n = 3 Ruddlesden-Popper Ca4Ti3O10: calculated and measured properties

Formation energy: calculated: r²SCAN+rVV10 -3.478 eV/atom; DFT (r2SCAN) -3.415 eV/atom; r²SCAN+U+rVV10 -3.444 eV/atom; r²SCAN+U -3.429 eV/atom; hybrid DFT (HSE06) -3.24 eV/atom | expt.: -5671.8 kJ/mol, or -3.4579 eV/atom (formation enthalpy, orthorhombic, 298 K); -5671.7 kJ/mol, or -3.4578 eV/atom (formation enthalpy, 298 K); -5664.7 kJ/mol, or -3.4536 eV/atom (formation enthalpy, 298 K)